DFT results

[rev-vdW-DF2 with HSE06 band edges] fluorite CeO₂, substitutional Mn on the Ce site, atoms exchanged with reservoirs of the pure elements (remark: not checked against measurements): defect formation energy at mid-gap = 7.70 eV, favoured charge state with the Fermi energy at the middle of the band gap = -1 e
[PBEsol on HSE06 geometries] alpha-quartz GeO2 in P3121, Al on Ge's site next to Si on Ge's site, charge +1, spin 1, about C1 symmetry, nucleus: O with 1 Si at 1.60 Å and 1 Ge at 1.76 Å, 4.94 Å from the atom with the most spin: isotropic ¹⁷O hyperfine constant A_iso = -2.26 MHz, ¹⁷O anisotropic HFCC A_aniso (A∥ = A_iso + 2A_aniso) = -6.81 MHz, quadrupolar coupling constant χ of oxygen-17 = -5.71 MHz, N↑ − N↓ in the atom's Voronoi cell = 0.085 electrons
[r²SCAN+rVV10//rev-vdW-DF2] reaction Si2Cl6* → 2 SiCl3* on Si-terminated tetragonal MoSi2(112) precovered with 1.8 C6H6 per nm², lateral cell area: 1.65 nm² (remark: the same calculation in rev-vdW-DF2 missed its lab check on clean surfaces' barriers; only an estimate, as no saddle converged; further bonds break past the saddle): intrinsic activation energy of the surface step, from the adsorbed reactant = 1.37 eV, saddle-point energy with respect to the gaseous reactant = 0.63 eV
[ωB97M-V/C-PCM//B3LYP-D4] Si(OH)₃-NHSiH₃ + HF reaction in water (Si–N bond breaking, silicon nitride cluster model), associative pathway, 2 additional explicit waters, etchant concentration 1 mol/L (remark: this method missed its lab check): complexation free energy at 25 °C (reactant complex minus separated reactants) = 24.6 kJ mol⁻¹, Gibbs energy of activation Δ‡G for TS1 measured from the isolated reactants (formation of the Si-F bond, 25 °C) = 59.2 kJ mol⁻¹, Gibbs free energy of the intermediate (adduct) relative to the separated reactants at 25 °C = -10.5 kJ mol⁻¹, Gibbs energy at 25 °C of the second transition state, where the silicon–nitrogen bond breaks, referenced to infinitely separated reactants = 6.1 kJ mol⁻¹, ΔGPC relative to isolated reactants (T = 25 °C) = -33.8 kJ mol⁻¹
[PBEsol ΔSCF on HSE06 geometries] (001)-oriented monoclinic HfO₂ on amorphous SiO₂, O atom (bonded to 1 O at 1.44 Å, 1 Hf at 2.06 Å and 1 Y at 2.44 Å; bonded to the added Y; 0.6 Å into the monoclinic HfO2 from the interface) at Y on Hf's site (charge +1; 1.0 Å into the monoclinic HfO2 from the interface) in a stack (remark: atoms' shifts narrowly missed their lab check; one small model of the interface; a final state kept from drawing electrons into an empty level): O 1s core-level shift relative to the same atom in the defect-free structure = 2.96 eV, initial-state part of the defect-induced O 1s BE shift (same atom, with vs. without the defect) = 2.92 eV, O 1s ΔBE, final-state part (with defect minus without, same atom) = 0.04 eV
[ωB97M-V/SMD//B3LYP-D4] reaction in water in which the HO₂⁻ anion oxidizes the Ge–H bond of the Ge cluster model Ge(GeH₃)₂(OH)-H, concerted oxidation with 3 additional explicit waters, etchant concentration 1 mol L⁻¹ (remark: this method missed its lab check; probably too high, as this functional overestimates saddles with a long O-O bond): electronic energy of the transition state relative to the separated reactants (Ge-O forms, H-O forms, Ge-H breaks, O-O breaks and H transfer) = 63.5 kJ/mol
[BEEF-vdW on rev-vdW-DF2 geometries] hydroxyl-terminated monoclinic HfO₂(1̄11) (2.3 terminal + 2.3 bridging OH per nm²), ordered monolayer of the silanetriol C18H40O3Si (O-H* + R-Si(OH)3 → O-Si(OH)2R* + H2O, R = octadecyl) (remark: not checked against measurements; the silanes aren't cross-linked; a small difference, which magnifies errors; at one density or more, protons moved, so the layer isn't quite the equation's product; at one density or more, includes a rearrangement of the surface): incremental reaction energy per added molecule (2.29 → 4.58 nm⁻², negative if exothermic) = -0.2 eV
[LAK on r²SCAN geometries] a-Ga-Zn-O (cation ratio Ga:Zn = 5:1), Ga atom (bonded to 4 O; 2.38 Å from the defect) at interstitial H (charge +1; as a hydroxyl; nearest metals Ga at 2.4 Å, Ga at 2.4 Å, Ga at 2.8 Å, Ga at 3.0 Å and Ga at 3.1 Å) (remark: such values missed their lab check; a learned potential made the glass; the sign means little, as η is near 1): ⁷¹Ga C_Q = -12.7 MHz
[RPBE] Sn_5 cluster on W(110) with a 1/2 ML (2×1) O overlayer in threefold hollows, unreacted with the surface (remark: the same calculation in r2SCAN+rVV10 missed its lab check; the flat form isn't level): total energy difference, heaped or upright configuration minus flat-lying configuration = 0.40 eV
[GGA-PBEsol] titanium disilicide in Fddd, Mo randomly substituted for Ti, 2.9 defects per 100 lattice sites, i.e. 9% of the Ti sublattice: density of states at the Fermi level = 0.30 states/(eV atom)
[r²SCAN on HSE06 geometries] ZrSiO4 in I41/amd, P on Si's site next to Y on Zr's site, charge +1, spin 1/2, about Cs symmetry, nucleus: O with 1 Si at 1.60 Å and 2 Zr at 2.15 to 2.30 Å, 2.67 Å from the atom with the most spin, mean of 2 alike: N↑ − N↓ in the atom's Voronoi cell = 0.061 electrons
[r²SCAN+rVV10] shorted MIM capacitor with a wurtzite Al₀.₆₇Sc₀.₃₃N(0001) dielectric and Pt(111) electrodes, 8 cation planes thick, ordered alloy with zigzag chains of the rarer cation, fcc Pt strained to fit the film, abrupt single-domain model, with Al in place of the metal of the electrode's first plane at its top interface, polarized away from the top interface, planes counted from the interface that the polarization points away from (remark: not checked against measurements; an electrode reconstructed): out-of-plane component of the cation–anion relative polar displacement for cation layer 7 = 0.51 Å, out-of-plane component of the cation–anion relative polar displacement for cation layer 8 = 0.56 Å
[transition-state theory on r²SCAN+rVV10] otherwise H-passivated 3C-SiC(001)-2×1, reaction SiH2Cl2(g) → SiHCl2* + H* (dissociative adsorption) at the two atoms of one dimer (bare Si and bare Si), lateral cell area of 1.52 nm² (remark: this method missed its lab check on barriers; a barrierless path may exist): base-10 logarithm of the per-site rate (s⁻¹, per free site) of barrier crossing from the gas at 1 Torr and 1100 °C = 2.5, base-10 logarithm of the per-site rate (s⁻¹, per free site) of barrier crossing from the gas at 1 Torr and 1350 °C = 2.4, base-10 logarithm of the per-site rate (s⁻¹, per free site) of barrier crossing from the gas at 1 Torr and 1600 °C = 2.3, log10 k_ads→TS (k in s⁻¹) at 1100 °C = 11.7, log10 k_ads→TS (k in s⁻¹) at 1350 °C = 11.8, log10 k_ads→TS (k in s⁻¹) at 1600 °C = 11.8
[ωB97M-V/SMD//B3LYP-D4] GeH(OH)₂-GeH₃ + HF + H₃O⁺ in water, Ge-Ge bond cleavage (cluster model of germanium), microsolvated by 3 additional H2O, c(preassociated etchant) = 1 mol/L, associative path (remark: this method missed its lab check; ωB97M-V's barriers for Ge and SiGe are far above those from measured etch rates): Δ‡G at 25 °C (greatest increase from the reactants or any preceding local minimum, counting those off the path) = 158.7 kJ mol⁻¹, common logarithm of the transition-state theory (TST) rate per bond per second with 1 molar pre-associated etchant at 25 °C = -15.0
[r²SCAN] a-InGaZnO (In:Ga:Zn = 2:3:1), O atom (bonded to 1 In, 1 Ga and 1 Zn; 2.99 Å from the defect) at an O vacancy (charge 0; the missing O was bonded to 1 In, 1 Ga and 1 Zn; nearest metals In at 1.8 Å, Ga at 2.0 Å, Zn at 2.2 Å, In at 3.3 Å and In at 3.5 Å) (remark: such values missed their lab check; a learned potential made the glass; includes a lasting rearrangement of the glass): C_Q (e²qQ/h) of ¹⁷O = 4.18 MHz, ηQ = 0.21
[PBEsol ΔSCF on r²SCAN+rVV10 geometries] bare TiN(100), surface Ti atom (bonded to 5 N, and to Cl of the adsorbate; level with the adsorbate-free surface's top heavy atom; one of 4 alike) beside intact adsorbed WCl5, coverage 0.86 per nm² (remark: its lab check passed, but had no case like this; its calibration, in a metal, may not carry over): EB(Ti 2p3/2) (EF = 0, calibrated to one experimental line) = 454.82 eV
[HSE06 on r²SCAN geometries] amorphous Ga2O3, H atom (neighbours Ga at 1.68 Å (which has 2 O), Ga at 1.90 Å (4 O); nearest O at 2.32 and 2.45 Å) at an O vacancy with one H 2.4 Å away (charge -1; as H on metal; the missing O was bonded to 4 Ga; the metals nearest to the vacant site are Ga at 1.2 Å, Ga at 1.5 Å, Ga at 3.2 Å, Ga at 3.4 Å and Ga at 3.4 Å) (remark: such values missed their lab check, which had only other elements; a learned potential made the glass; metals trap two of the electrons): quadrupolar coupling C_Q(²H) = 0.065 MHz, ηQ = 0.27
[r²SCAN] NbC in Fm-3m, Sb migration by the vacancy mechanism, on C's site, paired with a vacancy of C: Bader charge of Sb in the lowest-energy configuration = -0.71 e, μ(Sb) in the lowest-energy state = 0 μ_B, relaxation volume in the lowest-energy state = 20.1 Å³, shortest Sb-Nb distance in the lowest-energy state = 2.53 Å, shortest Sb-C distance in the lowest-energy state = 3.16 Å
[transition-state theory on rev-vdW-DF2//r²SCAN+rVV10] bare Co(0001), reaction W(CO)5* → W(CO)4* + CO* (further dissociation; following W(CO)6 → W(CO)5* + CO*; the grafted W is bonded to three Co of the surface), 0.84 nm² cell (remark: not checked against measurements; the saddle may be that of another motion): log10 k (s⁻¹) for barrier crossing from the initial state of the path, 100 °C = 7.1, log10 k (s⁻¹) for barrier crossing from the initial state of the path, 200 °C = 8.4, log10 k (s⁻¹) for barrier crossing from the initial state of the path, 300 °C = 9.3, log10 k (s⁻¹) for barrier crossing from the initial state of the path, 400 °C = 9.9
[r²SCAN on r²SCAN+rVV10 geometries] silicon (100) surface in the 2×1 reconstruction with one chlorine atom bonded to each dimer atom, O atom (in C13H17HfO; bonded to C and Hf) of reacted Hf(MeCp)2Me(OMe) (split into C13H17ClHfO (with Cl from the slab, with no bond to the surface) and CH3 (on Si)), surface concentration Γ = 0.42 nm⁻² (remark: other products may be lower): Bader charge on O in the ground state = -1.19 e, final-state partial charge on O from Bader analysis, including the charge of the core hole = -0.70 e, core-hole-induced increase in the adsorbate's Bader electron count (overestimates CT) = 0.11
[r²SCAN] In at the coincidence interface of Ru(0001) with β-Si3N4(0001), substituting on the most compressed Ru site, one solute atom per 1.58 nm², matched at 25:3 surface cells, rotated by 30°, Si3N4 strained by 2.6% and 2.6% (remark: not checked against measurements; an idealized interface, with no sites tried inside the Si3N4): E_seg relative to a substitutional site in bulk Ru (negative if bound) = -0.03 eV
[RPBE//r²SCAN+rVV10] Ge(111), with one H on each top Ge atom, etch step (*Ge)Ge(OH)3 + H2O(g) → *GeH + Ge(OH)4(g) (H2O breaking the last Ge-Ge back bond; once the site has reacted with 2 H2O), 1.25 nm² cell (remark: not checked against measurements; may include the relief of strain in an etched pit): energy of reaction for infinitely separated reactants and products = -0.58 eV, final-state energy relative to the separated reactants (products still adsorbed) = -0.31 eV, energy required to desorb the volatile reaction product = -0.26 eV
[optB88-vdW//rev-vdW-DF2] reaction Al(CH₃)₂ClF* → Al(CH₃)₂Cl* + F* on Al-terminated D023-ZrAl₃(110) (remark: this method puts whole depositions too far uphill): energy change of the surface reaction, each species adsorbed on its own = 0.27 eV
[one-shot HSE06 on r²SCAN+rVV10 orbitals and geometries] unsupported 6-cation-layer ZrO₂ (101) slab cleaved from the tetragonal P42/nmc phase, indexed on a 3.6 × 3.6 × 5.2 Å cell, with 2 H2O taken up on each face, doped with 2 N for O and 1 O vacancy per 45 Å² cell, dopants in the outermost cation layer (remark: not checked against measurements; sensitive to the arrangement of H; the k-mesh can miss a band edge): ionisation energy I for the face near the dopant sites = 6.18 eV, ionization energy at the surface far from the dopants = 6.47 eV, χ (dopant-side surface) = 1.52 eV, χ (surface far from the dopants) = 1.81 eV, computed E_gap (counting any surface states) = 4.66 eV